* Rb<sub>2</sub>CsNbO<sub>4</sub> (rubidium cesium niobium oxide) in I-42m, No. 121: PBEsol ε<sub>s</sub> 8